Simulation summary

According to PBEsol, interstitial C atom at the boundary between fcc Ir grains meeting on (1 -4 1)/(-11 -4 5), asymmetric Σ27, 35.4° (site no. 47 of 148 in order of increasing energy from a machine-learning potential, 1.06 solutes per nm²) (remark: not checked against measurements) has a segregation energy E_seg, referenced to the lowest-energy site in bulk Ir (negative means segregation is favorable) of -0.95 eV.
At the HSE06 level, an O atom (bonded to 3 Al at 1.75 to 1.84 Å; 3.0 Å from the defect's centre; 2.8 Å into the amorphous Al2O3 from the interface) at an O vacancy with 2 N in place of 2 O beside it (charge +6; 0.1 Å into the amorphous Al2O3 from the interface) in a stack of amorphous InGaZnO4 with an amorphous Al2O3 overlayer (remark: one small model of the interface; includes a wider rearrangement of the stack; an unsure alignment; atoms move off their sites) shows a ground-state IAO charge of O of -0.88 e.
According to r²SCAN, nickel at the Σ3 (112)[1-10] symmetric tilt grain boundary in fcc rhodium (replacing the least crowded rhodium atom, one solute atom for every 0.71 nm²) (remark: this method missed its lab check) has an E_seg vs. substitutional solute in bulk Rh (E_seg < 0: segregation favored) of 0.04 eV.
At the r2SCAN ΔSCF level, an O atom (neighbours In at 2.09 Å (which has 4 O), In at 2.14 Å (5 O), In at 2.19 Å (5 O), In at 2.29 Å (6 O); 2.28 Å from the defect) at an O vacancy (charge +2; the missing O was bonded to 4 In; nearest metals In at 2.2 Å, In at 2.4 Å, In at 2.5 Å, In at 2.7 Å and In at 3.6 Å) in amorphous 4:1:1 indium-gallium-zinc oxide (remark: not checked against measurements; a learned potential made the glass; without the cell's charged background, about 0.2 eV higher per unit of positive charge) shows an O 1s XPS binding energy shift vs. the mean over O atoms in the defect-free film of 0.99 eV.
According to LAK on r2SCAN geometries, an O atom (bonded to 3 Ga; 3.58 Å from the defect) at an O vacancy (charge +2; the missing O was bonded to 3 Ga; nearest metals Ga at 1.7 Å, Ga at 2.1 Å, Ga at 2.8 Å, Ga at 3.1 Å and Ga at 3.6 Å) in amorphous Ga2O3 (remark: such values missed their lab check; a learned potential made the glass; includes a lasting rearrangement of the glass) has a ¹⁷O quadrupole coupling constant (C_Q) of 5.56 MHz.
At the HSE06 on r2SCAN geometries level, an O atom (bonded to 4 Zn at 1.93 to 1.97 Å) in amorphous oxide of Ga and Zn in the atomic ratio 1:5 (no defects, quench #7) (remark: such values missed their lab check; a learned potential made the glass) shows a ¹⁷O quadrupole coupling constant (C_Q) of 1.09 MHz.
At the TASK on r2SCAN geometries level, F-43m GaP containing 7.7×10²⁰ cm⁻³ of S_P defects (3.12% of P sites) (neutral dopants in a periodic supercell, undoped r2SCAN lattice parameters, without SOC) (remark: not checked against measurements) shows a height of the L valley above the bottom of the conduction band in the pure host of 0.232 eV, a doping shift ΔEL − ΔEc of the CB valley at L relative to the band edge of 0.039 eV, a Γ-valley offset from the conduction band edge in the undoped material of 0.797 eV and a change with doping in the energy of the zone-centre valley relative to the conduction band edge of -0.041 eV.
At the r2SCAN ΔSCF on r2SCAN+rVV10 geometries level, an As atom (bonded to 3 H, and to Al of the surface) of intact adsorbed AsH3 on F-terminated amorphous Al2O3 (7.2 F nm⁻²) (at a coverage of 0.90/nm²) (remark: not checked against measurements; one small patch, and a learned potential made the glass; the surface is metastable, as it has a lower form) shows an As 3d5/2 XPS peak shift in binding energy, referenced to As with 3 bonded H neighbours in AsH3 vapour of 1.14 eV, an As 3d5/2 BE shift, initial-state part (reference: As bonded to 3 H in gas-phase AsH3) of 2.20 eV and a final-state contribution to the As 3d5/2 core-level shift relative to As bonded to 3 H in gas-phase AsH3 of -1.06 eV.